Formula	System	Method	Remark	Isotropic ⁸⁷Sr hyperfine coupling a [MHz]	Axial ⁸⁷Sr hyperfine coupling b (A∥ = a + 2b) [MHz]
tetragonal SrTiO$_3$	Ru atom occupying a Ti lattice site, charge +1, spin 3/2, about C1 symmetry, nucleus: Sr with 12 O at 2.66 to 2.85 Å, 3.4 Å from the atom with the most spin, mean of 3 alike	r²SCAN on HSE06 geometries	some of the distortion may be the host's own; the isotropic part lacks core polarization	-0.80	-0.12
A-type La$_2$O$_3$	Al atom occupying a La lattice site next to a Sr atom occupying a La lattice site, charge 0, spin 1/2, about C1 symmetry, nucleus: Sr with 6 O at 2.39 to 2.81 Å, part of the defect, 5.46 Å from the atom with the most spin	DD-PBE0 on HSE06 geometries	a lower, rearranged state exists; the isotropic part lacks core polarization	0.25	-0.06
monoclinic HfO$_2$	S atom occupying an O lattice site next to a Sr atom occupying a Hf lattice site, charge -1, spin 1/2, on the O site with 3 Hf at a mean 2.08 Å, about C1 symmetry, nucleus: Sr with 6 O at 2.27 to 2.47 Å and 1 S at 2.92 Å, part of the defect, 2.92 Å from the atom with the most spin	r²SCAN on HSE06 geometries	this charge is never the stable one; the isotropic part lacks core polarization	-7.96	-2.25